Simulation summary

compound & symmetry & case & functional & calculated height of the onset of absorption above the band gap with spin-orbit coupling [eV] & spread of the onset of absorption between polarisations with spin-orbit coupling [eV] & absorption coefficient at 589 nm with spin-orbit coupling [per μm] & limiting solar efficiency of a film 500 nm thick with spin-orbit coupling [%] & refractive index at 589 nm with spin-orbit coupling & birefringence at 589 nm with spin-orbit coupling \\
\hline
orthorhombic Hf1 O6 Sn2 & No. 58 & gap: HSE06, wavelength: 589, thickness: 500 & an independent-particle absorption spectrum with spin-orbit coupling (PBE, with HSE06's shift) & 0.68 & 0.50 & 0.00 & 0.0 & 2.04 & 0.096 \\
zinc telluride (ZnTe) & - & gap: HSE06, wavelength: 589, thickness: 500 & an independent-particle absorption spectrum with spin-orbit coupling (PBE, with HSE06's shift) & 0.03 & 0.00 & 1.49 & 20.1 & 3.15 & 0.000 \\